formula & symmetry & system & method & remark & result \\
\hline
rhombohedral intermetallic AgCu & R$\bar{3}$m & (11$\bar{2}$0) face, t$_{film}$ = 4.1 Å & rMS-RPBEl & - & work function 4.11 eV \\
FePt2Ni & I-4m2 & (100) surface, 5.6 Å film & DFT (PBEsol) & doubtful & spin polarisation near the Fermi level -45.15 % \\
orthorhombic intermetallic LaAl & Cmcm & gallium replacing aluminum ($\mathrm{Ga_{Al}}$) (10-fold site), site fraction 1/16 & r2SCAN+SOC & - & density of states within about 0.4 eV of the Fermi level 0.617 states/eV per atom \\
Pt2NiAg & R-3m & - & r2SCAN meta-GGA & - & volume 14.8 Å³ per atom \\